DFT (r2SCAN) run on a-InGaZnO4 at a low density of 5.53 g/cm³, Ga atom (bonded to 4 O; 2.33 Å from the defect) at interstitial H (charge -1; as a hydroxyl; nearest metals Ga at 2.3 Å, Ga at 2.4 Å, Ga at 3.0 Å, Ga at 3.0 Å and Ga at 3.1 Å) (remark: not checked against measurements; a learned potential made the glass; metals trap two of the electrons, and in HSE06 such forms are almost never as stable as charge +1; includes a lasting rearrangement of the glass; without the cell's charged background, about 0.2 eV higher per unit of positive charge; with the core hole its sign may differ) finished: initial-state Ga 1s core-level binding energy shift relative to the Ga average in the defect-free film = 0.67 eV, Ga 1s BE shift (initial state only, same atom, defective minus pristine) = 0.60 eV